DFT results

PdAgZn2 intermetallic (Fm-3m); DFT (r2SCAN); calculated E_gap: 0.0 eV
LiW2N4H3 (R3m); hybrid DFT (HSE06); calculated E_gap: 1.6 eV
YGa (Cmcm); DFT (r2SCAN); calculated E_gap: 0.0 eV
In3BO3 (P63/m); DFT (r2SCAN); calculated E_gap: 0.0 eV